Relaxed structures from a DFT study of Te on As's site at the Ga core of the Lomer edge dislocation in GaAs (F-43m)

They can include metastable forms and reference structures, such as a clean host or a free molecule. Learned potentials proposed many of the starting structures, and made any amorphous part.

The defect in the dipole's cell (As279Ga280Te, charge -1), relaxed in r2SCAN:
560
Lattice="19.9079 -20.1493 -2.0116 19.9108 20.1493 1.9971 0 0 16.0337" pbc="T T T"
Ga 19.92 -18.005 -0.01
As 22.005 -16.559 -0.011
As 18.069 -16.49 -0.007
Ga 24.432 -12.285 -0.011
Ga 20.448 -12.239 -0.007
Ga 16.545 -12.141 -0.008
Ga 12.63 -11.982 -0.005
As 26.508 -10.892 -0.012
As 18.533 -10.752 -0.008
As 22.461 -10.806 -0.008
As 10.614 -10.675 -0.004
As 14.637 -10.678 -0.006
Ga 8.63 -6.677 -0.003
Ga 12.6 -6.678 -0.005
Ga 16.506 -6.566 -0.006
Ga 20.385 -6.478 -0.009
Ga 24.398 -6.466 -0.01
Ga 28.489 -6.39 -0.011
Ga 32.561 -6.391 -0.012
As 10.615 -5.366 -0.005
As 6.724 -5.226 -0.004
As 14.508 -5.228 -0.006
As 18.367 -5.044 -0.008
As 22.332 -5.029 -0.01
As 26.374 -4.979 -0.008
As 34.676 -4.978 -0.015
As 30.525 -4.875 -0.012
Ga 9.398 -1.244 0.001
Ga 11.837 -1.247 0.001
Ga 5.501 -0.856 -0.016
Ga 15.731 -0.856 -0.019
Ga 1.513 -0.747 -0.002
Ga 19.718 -0.748 -0.009
Ga 23.749 -0.7 -0.007
Ga 37.302 -0.699 -0.017
Ga 27.799 -0.627 -0.011
Ga 33.248 -0.627 -0.012
As 19.536 -19.404 1.996
Ga 18.299 -15.083 1.998
Ga 22.247 -15.141 1.996
As 20.332 -13.657 1.998
As 24.336 -13.734 1.996
As 16.474 -13.516 1.997
Ga 18.536 -9.359 1.997
Ga 22.468 -9.361 1.997
Ga 26.507 -9.399 1.993
Ga 30.525 -9.396 1.998
Ga 10.615 -9.334 2
Ga 14.629 -9.334 1.999
As 8.605 -8.017 2.001
As 12.624 -8.018 1.999
As 16.581 -7.933 1.998
As 20.479 -7.901 1.996
As 24.475 -7.928 1.995
As 28.507 -7.888 1.993
Ga 10.616 -4.036 2
Ga 6.836 -3.868 2.001
Ga 14.397 -3.87 1.999
Ga 18.184 -3.635 1.997
Ga 22.15 -3.598 1.995
Ga 26.242 -3.519 1.996
Ga 34.807 -3.518 1.989
Ga 30.525 -3.371 1.993
As 8.789 -2.519 2
As 12.445 -2.521 2
As 5.101 -2.23 2.002
As 16.131 -2.231 1.998
As 20.065 -2.151 1.996
As 24.074 -2.121 1.998
As 36.976 -2.119 1.988
As 28.226 -2.013 1.993
As 32.822 -2.013 1.992
Ga 7.87 1.78 2.001
Ga 13.362 1.78 1.999
Ga 3.985 2.088 2.003
Ga 17.247 2.088 1.997
Ga 21.22 2.143 1.998
Ga 25.118 2.214 1.994
Ga 35.932 2.213 1.991
Ga 28.791 2.672 1.996
Ga 32.257 2.671 1.99
Te 10.617 3.047 2
As 6.146 3.497 2.002
As 15.086 3.497 1.998
As 19.136 3.59 2
As 23.07 3.66 1.995
As 26.771 3.932 1.996
As 34.278 3.931 1.99
As 30.524 4.272 1.993
Ga 8.605 7.735 2
Ga 12.629 7.735 2
Ga 16.71 7.864 2
Ga 20.692 7.911 1.996
Ga 24.594 8.009 1.996
Ga 28.51 8.168 1.994
As 10.617 9.247 2
As 14.633 9.258 2.001
As 18.68 9.344 1.996
As 22.607 9.399 1.996
As 26.503 9.472 1.995
Ga 24.637 13.585 1.994
Ga 16.743 13.685 1.998
Ga 20.757 13.672 1.996
As 18.809 15.121 1.998
As 22.774 15.106 1.994
Ga 19.936 -18.003 3.999
As 22.032 -16.564 3.999
As 18.079 -16.491 4.002
Ga 24.43 -12.283 4.002
Ga 20.447 -12.238 4.002
Ga 16.545 -12.141 4.002
Ga 12.63 -11.982 4.004
As 26.504 -10.886 4
As 18.532 -10.751 4.001
As 22.459 -10.804 4.002
As 10.614 -10.674 4.005
As 14.637 -10.678 4.003
Ga 8.631 -6.677 4.006
Ga 12.6 -6.677 4.003
Ga 16.506 -6.566 4.003
Ga 20.385 -6.478 4.001
Ga 24.398 -6.465 3.999
Ga 28.488 -6.39 3.999
Ga 32.562 -6.39 3.998
As 10.615 -5.365 4.005
As 6.724 -5.226 4.006
As 14.507 -5.228 4.004
As 18.367 -5.044 4.003
As 22.332 -5.029 4
As 26.373 -4.979 4.001
As 34.676 -4.978 3.994
As 30.525 -4.875 3.997
Ga 9.397 -1.245 3.999
Ga 11.836 -1.247 3.999
Ga 5.5 -0.856 4.02
Ga 15.731 -0.856 4.016
Ga 1.513 -0.747 4.009
Ga 19.718 -0.748 4.002
Ga 23.749 -0.7 4.003
Ga 37.302 -0.699 3.992
Ga 27.8 -0.627 3.998
Ga 33.248 -0.626 3.997
As 7.7 0.481 4.049
As 13.531 0.481 4.047
As 3.652 0.688 4.012
As 17.579 0.689 4.005
As 21.604 0.744 4.004
As 25.618 0.838 3.999
As 35.432 0.839 3.996
As 29.28 1.335 4
As 31.768 1.335 3.994
Ga 6.384 4.913 4.026
Ga 14.849 4.914 4.022
Ga 18.894 5.008 4.006
Ga 22.841 5.067 4
Ga 26.679 5.302 4
Ga 34.37 5.301 3.995
Ga 30.525 5.57 3.997
As 8.561 6.234 4.015
As 12.672 6.234 4.014
As 16.805 6.414 4.007
As 20.808 6.493 4.001
As 24.665 6.634 4.001
As 28.516 6.835 3.998
As 32.534 6.835 3.997
Ga 14.635 10.75 4.006
Ga 18.673 10.79 4.001
Ga 22.605 10.792 4.001
Ga 26.512 10.816 3.999
As 16.666 12.223 4.002
As 20.662 12.249 4.001
As 24.56 12.218 3.999
As 12.634 12.261 4.005
Ga 22.958 16.515 4
Ga 18.991 16.553 4.002
As 21.077 17.999 4.001
Ga 10.617 4.745 4.157
As 19.545 -19.402 6.003
Ga 18.301 -15.083 6.006
Ga 22.253 -15.14 6.003
As 20.335 -13.659 6.006
As 24.341 -13.738 6.003
As 16.475 -13.517 6.005
Ga 18.535 -9.358 6.006
Ga 22.467 -9.359 6.006
Ga 26.505 -9.397 6.004
Ga 30.525 -9.398 6.005
Ga 10.615 -9.333 6.009
Ga 14.628 -9.334 6.007
As 8.605 -8.017 6.01
As 12.624 -8.017 6.008
As 16.58 -7.933 6.007
As 20.477 -7.9 6.006
As 24.474 -7.926 6.004
As 28.507 -7.888 6.002
Ga 10.616 -4.033 6.01
Ga 6.842 -3.864 6.009
Ga 14.392 -3.867 6.007
Ga 18.184 -3.636 6.01
Ga 22.149 -3.596 6.004
Ga 26.241 -3.518 6.005
Ga 34.808 -3.517 5.998
Ga 30.525 -3.37 6.002
As 8.792 -2.513 6.009
As 12.442 -2.516 6.009
As 5.102 -2.232 6.024
As 16.13 -2.232 6.021
As 20.063 -2.15 6.007
As 24.073 -2.12 6.007
As 36.977 -2.118 5.997
As 28.225 -2.012 6.002
As 32.822 -2.012 6.001
Ga 8.153 1.917 6.022
Ga 13.079 1.917 6.02
Ga 4.032 2.094 6.014
Ga 17.2 2.094 6.008
Ga 21.204 2.145 6.007
Ga 25.112 2.214 6.003
Ga 35.938 2.214 6
Ga 28.79 2.672 6.005
Ga 32.258 2.671 5.998
As 10.616 3.1 6.035
As 6.221 3.469 6.019
As 15.011 3.469 6.015
As 19.108 3.585 6.009
As 23.06 3.659 6.004
As 26.768 3.931 6.004
As 34.281 3.93 5.999
As 30.524 4.271 6.001
Ga 8.594 7.736 6.026
Ga 12.64 7.737 6.026
Ga 16.712 7.866 6.013
Ga 20.693 7.912 6.006
Ga 24.594 8.009 6.005
Ga 28.51 8.168 6.002
As 10.617 9.242 6.012
As 14.638 9.263 6.013
As 18.682 9.346 6.006
As 22.608 9.4 6.006
As 26.503 9.471 6.004
Ga 24.637 13.585 6.004
Ga 16.743 13.685 6.007
Ga 20.757 13.673 6.006
As 18.809 15.122 6.007
As 22.774 15.106 6.005
Ga 19.941 -18.002 8.007
As 22.038 -16.564 8.006
As 18.082 -16.491 8.01
Ga 24.433 -12.284 8.006
Ga 20.448 -12.239 8.01
Ga 16.546 -12.142 8.009
Ga 12.63 -11.982 8.012
As 26.509 -10.891 8.005
As 18.533 -10.752 8.009
As 22.46 -10.806 8.009
As 10.614 -10.675 8.013
As 14.637 -10.679 8.011
Ga 8.631 -6.676 8.014
Ga 12.599 -6.676 8.012
Ga 16.503 -6.564 8.011
Ga 20.383 -6.477 8.011
Ga 24.396 -6.463 8.007
Ga 28.488 -6.389 8.006
Ga 32.562 -6.39 8.005
As 10.615 -5.363 8.014
As 6.726 -5.223 8.014
As 14.506 -5.226 8.012
As 18.366 -5.044 8.014
As 22.331 -5.027 8.008
As 26.373 -4.978 8.01
As 34.676 -4.977 8.002
As 30.525 -4.874 8.006
Ga 9.4 -1.236 8.012
Ga 11.834 -1.239 8.012
Ga 5.54 -0.825 8.017
Ga 15.692 -0.825 8.014
Ga 1.526 -0.743 8.017
Ga 19.706 -0.743 8.009
Ga 23.743 -0.698 8.011
Ga 37.307 -0.697 8.001
Ga 27.797 -0.627 8.006
Ga 33.25 -0.626 8.005
As 7.745 0.525 8.018
As 13.486 0.525 8.016
As 3.669 0.694 8.019
As 17.562 0.695 8.012
As 21.595 0.746 8.012
As 25.614 0.839 8.007
As 35.437 0.839 8.004
As 29.279 1.335 8.009
As 31.768 1.335 8.002
Ga 10.617 4.64 8.031
Ga 6.399 4.918 8.021
Ga 14.834 4.918 8.018
Ga 18.888 5.009 8.013
Ga 22.838 5.067 8.008
Ga 26.678 5.302 8.008
Ga 34.371 5.301 8.003
Ga 30.525 5.569 8.006
As 8.581 6.213 8.017
As 12.652 6.214 8.016
As 16.799 6.41 8.014
As 20.805 6.492 8.009
As 24.663 6.633 8.009
As 28.516 6.834 8.006
As 32.534 6.834 8.005
Ga 14.637 10.752 8.017
Ga 18.674 10.791 8.011
Ga 22.606 10.793 8.01
Ga 26.513 10.816 8.008
As 16.667 12.225 8.012
As 24.561 12.218 8.008
As 12.634 12.261 8.014
As 20.663 12.25 8.01
Ga 22.959 16.515 8.013
Ga 18.993 16.554 8.011
As 21.079 18 8.012
As 19.545 -19.402 10.011
Ga 18.301 -15.083 10.014
Ga 22.253 -15.14 10.009
As 20.335 -13.659 10.014
As 24.341 -13.738 10.008
As 16.475 -13.517 10.013
Ga 18.535 -9.358 10.013
Ga 22.468 -9.36 10.012
Ga 26.505 -9.397 10.005
Ga 30.525 -9.398 10.006
Ga 10.615 -9.334 10.017
Ga 14.628 -9.334 10.015
As 8.606 -8.017 10.018
As 12.624 -8.018 10.016
As 16.579 -7.933 10.015
As 20.478 -7.902 10.013
As 24.474 -7.926 10.011
As 28.507 -7.888 10.009
Ga 10.616 -4.028 10.017
Ga 6.843 -3.862 10.018
Ga 14.391 -3.865 10.016
Ga 18.174 -3.627 10.015
Ga 22.146 -3.595 10.012
Ga 26.24 -3.517 10.013
Ga 34.809 -3.516 10.006
Ga 30.525 -3.37 10.01
As 8.791 -2.51 10.017
As 12.443 -2.513 10.017
As 5.114 -2.218 10.019
As 16.118 -2.219 10.015
As 20.058 -2.147 10.013
As 24.07 -2.119 10.015
As 36.98 -2.118 10.005
As 28.224 -2.012 10.01
As 32.824 -2.012 10.009
Ga 8.177 1.913 10.018
Ga 13.055 1.913 10.016
Ga 4.046 2.101 10.02
Ga 17.186 2.101 10.013
Ga 21.199 2.147 10.015
Ga 25.11 2.215 10.011
Ga 35.94 2.215 10.008
Ga 28.789 2.672 10.013
Ga 32.259 2.671 10.006
As 10.616 3.101 10.017
As 6.237 3.468 10.019
As 14.995 3.468 10.015
As 19.102 3.584 10.016
As 23.057 3.658 10.012
As 26.767 3.931 10.012
As 34.281 3.93 10.007
As 30.524 4.271 10.01
Ga 8.6 7.724 10.017
Ga 12.634 7.724 10.017
Ga 16.709 7.865 10.016
Ga 20.692 7.911 10.013
Ga 24.594 8.009 10.013
Ga 28.51 8.167 10.011
As 10.617 9.239 10.017
As 14.633 9.258 10.018
As 18.68 9.345 10.013
As 22.607 9.399 10.013
As 26.503 9.471 10.012
Ga 24.639 13.587 10.012
Ga 16.745 13.687 10.016
Ga 20.758 13.673 10.015
As 18.811 15.123 10.016
As 22.776 15.106 10.016
Ga 19.936 -18.003 12.015
As 22.032 -16.564 12.013
As 18.079 -16.491 12.018
Ga 24.43 -12.283 12.01
Ga 20.447 -12.238 12.017
Ga 16.545 -12.142 12.017
Ga 12.63 -11.982 12.02
As 26.504 -10.886 12.009
As 18.532 -10.751 12.017
As 22.459 -10.805 12.016
As 10.614 -10.674 12.021
As 14.637 -10.679 12.019
Ga 8.632 -6.676 12.021
Ga 12.599 -6.676 12.02
Ga 16.504 -6.564 12.019
Ga 20.384 -6.478 12.016
Ga 24.398 -6.465 12.015
Ga 28.488 -6.39 12.013
Ga 32.562 -6.39 12.012
As 10.615 -5.363 12.02
As 6.726 -5.224 12.022
As 14.506 -5.226 12.02
As 18.366 -5.044 12.015
As 22.331 -5.029 12.015
As 26.373 -4.979 12.017
As 34.676 -4.978 12.01
As 30.525 -4.875 12.014
Ga 9.4 -1.237 12.022
Ga 11.834 -1.239 12.021
Ga 5.54 -0.824 12.02
Ga 15.692 -0.825 12.017
Ga 1.526 -0.743 12.024
Ga 19.706 -0.743 12.017
Ga 23.743 -0.698 12.019
Ga 37.307 -0.697 12.009
Ga 27.797 -0.626 12.014
Ga 33.25 -0.626 12.013
As 7.745 0.525 12.018
As 13.486 0.525 12.016
As 3.669 0.694 12.022
As 17.562 0.695 12.015
As 21.595 0.746 12.019
As 25.614 0.839 12.015
As 35.437 0.839 12.012
As 29.279 1.335 12.017
As 31.768 1.335 12.011
Ga 10.617 4.64 12.003
Ga 6.399 4.918 12.016
Ga 14.834 4.918 12.013
Ga 18.888 5.009 12.019
Ga 22.838 5.067 12.016
Ga 26.678 5.302 12.017
Ga 34.371 5.301 12.011
Ga 30.525 5.569 12.014
As 8.581 6.213 12.018
As 12.652 6.214 12.017
As 16.8 6.41 12.019
As 20.805 6.491 12.017
As 24.663 6.633 12.017
As 28.516 6.834 12.015
As 32.534 6.834 12.013
Ga 14.637 10.752 12.018
Ga 18.673 10.79 12.017
Ga 22.606 10.793 12.017
Ga 26.513 10.816 12.016
As 16.667 12.224 12.018
As 20.662 12.249 12.018
As 24.562 12.218 12.016
As 12.634 12.261 12.02
Ga 22.968 16.524 12.017
Ga 18.996 16.555 12.02
As 21.083 18.002 12.018
As 19.536 -19.404 14.018
Ga 18.299 -15.083 14.022
Ga 22.247 -15.141 14.016
As 20.332 -13.657 14.021
As 24.336 -13.735 14.016
As 16.474 -13.516 14.022
Ga 18.536 -9.359 14.021
Ga 22.468 -9.361 14.021
Ga 26.507 -9.399 14.016
Ga 30.525 -9.396 14.013
Ga 10.615 -9.334 14.025
Ga 14.628 -9.334 14.023
As 8.605 -8.017 14.025
As 12.624 -8.017 14.024
As 16.58 -7.934 14.023
As 20.478 -7.901 14.021
As 24.475 -7.928 14.02
As 28.507 -7.888 14.018
Ga 10.616 -4.033 14.025
Ga 6.842 -3.864 14.027
Ga 14.392 -3.867 14.024
Ga 18.184 -3.636 14.018
Ga 22.149 -3.597 14.019
Ga 26.241 -3.518 14.021
Ga 34.807 -3.517 14.014
Ga 30.525 -3.371 14.018
As 8.792 -2.513 14.025
As 12.442 -2.515 14.025
As 5.102 -2.232 14.013
As 16.13 -2.233 14.01
As 20.063 -2.15 14.019
As 24.073 -2.12 14.023
As 36.977 -2.119 14.012
As 28.225 -2.012 14.018
As 32.822 -2.012 14.017
Ga 8.153 1.917 14.014
Ga 13.079 1.917 14.012
Ga 4.032 2.094 14.026
Ga 17.2 2.094 14.019
Ga 21.204 2.146 14.023
Ga 25.112 2.214 14.02
Ga 35.938 2.214 14.017
Ga 28.789 2.672 14.021
Ga 32.258 2.671 14.015
As 10.617 3.1 13.999
As 6.221 3.469 14.018
As 15.011 3.469 14.015
As 19.108 3.585 14.023
As 23.06 3.659 14.02
As 26.768 3.931 14.021
As 34.281 3.93 14.015
As 30.524 4.271 14.018
Ga 8.594 7.736 14.008
Ga 12.64 7.737 14.008
Ga 16.712 7.866 14.02
Ga 20.693 7.912 14.02
Ga 24.594 8.009 14.021
Ga 28.51 8.167 14.019
As 10.616 9.242 14.022
As 14.638 9.263 14.022
As 18.681 9.345 14.021
As 22.608 9.4 14.021
As 26.503 9.471 14.019
Ga 24.639 13.587 14.02
Ga 16.744 13.685 14.023
Ga 20.758 13.673 14.02
As 18.81 15.122 14.023
As 22.775 15.106 14.017
Ga 10.617 4.745 15.877
As 7.699 0.482 15.987
As 13.532 0.482 15.985
As 3.652 0.688 16.029
As 17.579 0.689 16.021
As 21.604 0.744 16.027
As 25.618 0.838 16.023
As 35.432 0.839 16.02
As 29.279 1.335 16.025
As 31.767 1.335 16.019
Ga 6.384 4.913 16.011
Ga 14.849 4.913 16.008
Ga 18.894 5.008 16.026
Ga 22.841 5.067 16.024
Ga 26.679 5.302 16.025
Ga 34.37 5.301 16.02
Ga 30.525 5.57 16.022
As 8.561 6.233 16.019
As 12.672 6.234 16.018
As 16.805 6.414 16.027
As 20.808 6.493 16.024
As 24.665 6.634 16.025
As 28.516 6.835 16.023
As 32.534 6.835 16.021
Ga 14.635 10.75 16.029
Ga 18.673 10.79 16.026
Ga 22.605 10.792 16.025
Ga 26.512 10.816 16.024
As 16.666 12.223 16.027
As 20.662 12.249 16.025
As 24.561 12.217 16.024
As 12.634 12.261 16.029
Ga 22.959 16.514 16.021
Ga 18.992 16.553 16.027
As 21.079 18 16.024
